{"compound": "ordered GaSe0.5S0.5", "system": "two-dimensional crystal", "method": "rev-vdW-DF2", "remark": "doubtful", "electron affinity [eV]": 4.42}
{"compound": "Hg5ZnSe3Te3", "space_group": "Cm, no. 8", "method": "AM05", "calculated band gap [eV]": 0.00}
{"compound": "Cd3SSe2", "space_group": "P-3m1", "method": "PET-MAD-S 1.6 (machine-learned potential)", "volume [Å³ per atom]": 22.0}
{"compound": "Ti2TaVGe4Si4", "space_group": "C222, no. 21", "method": "MS2", "remark": "doubtful: it includes the strain energy of another functional's geometry", "energy of mixing from TiTaGe2Si2 and TiVGe2Si2 in the F222 structure [meV/atom]": 1.632}
{"compound": "BaCa3Zn2N4", "space_group": "Amm2", "method": "DFT-LDA", "energy of mixing from Ca2ZnN2 and Ba2ZnN2 in the I4/mmm structure [meV/atom]": 98.90}
{"compound": "ordered AlTe0.5Se0.375S0.125", "system": "two-dimensional crystal", "method": "HSE06@PBE", "calculated band gap [eV]": 2.21}
{"compound": "rock-salt TiN", "space_group": "Fm-3m", "system": "(001) surface, 10.6 Å film", "method": "r2SCAN meta-GGA", "calculated band gap [eV]": 0.00, "measured": "bulk TiN (rock-salt (B1), Fm-3m): band gap 0 eV (a metal, no gap)"}
{"compound": "KAsF6", "space_group": "R-3", "system": "(11-20) surface, 3.7 Å film", "method": "r2SCAN meta-GGA", "surface energy [J/m²]": 0.13}
{"compound": "Cd4STe3", "space_group": "Pmm2", "method": "DFT-LDA", "elastic Debye temperature [K]": 175.2}
{"compound": "zabuyelite (lithium carbonate)", "space_group": "C2/c, no. 15", "system": "(001) surface, 8.4 Å thick", "method": "DFT (PBE)", "remark": "doubtful: it includes the strain energy of another functional's geometry", "surface energy [J/m²]": 0.18}
{"compound": "elpasolite cesium sodium yttrium fluoride", "space_group": "Fm-3m, no. 225", "system": "S at the F position (SF), 8.33% S-doped", "method": "DFT (PBEsol)", "net spin moment of the cell [μB]": 1, "largest spin moment on one atom [μB]": 0.955}
{"compound": "InBP2", "space_group": "R3m, no. 160", "system": "(11-20) surface, 7.3 Å thick", "method": "DFT-LDA", "calculated smallest direct gap [eV]": 0.729}